{"compound": "an adlayer of SiCl on Rh(211)", "system": "1.07 nm² cell", "method": "r²SCAN+rVV10//rev-vdW-DF2", "remark": "the surface itself rearranges; at best metastable in rev-vdW-DF2; the slab's lower magnetic state isn't used", "average formation energy per adsorbate at a coverage of 10.3 nm⁻², relative to gas-phase SiH₄, HCl and H₂ [eV]": -2.83}
{"compound": "α-cristobalite SiO2(101) with 4.9 single silanols per nm²", "system": "reaction O-MoCl4* + HCOOH → O-MoCl3(O2CH)* + HCl (co-reactant's ligand exchange; following O-H* + MoCl5 → O-MoCl4* + HCl; the grafted Mo is bonded to one O of the surface), 1.63 nm² cell", "method": "HSE06-D3(BJ)//r²SCAN+rVV10", "remark": "not checked against measurements", "energy of adsorption before reaction, with negative values for bound states [eV]": -0.81, "ΔE_rxn from the separated reactants to the separated products [eV]": 0.07, "ΔE_rxn from the separated reactants to the adsorbed products, prior to desorption [eV]": -0.05}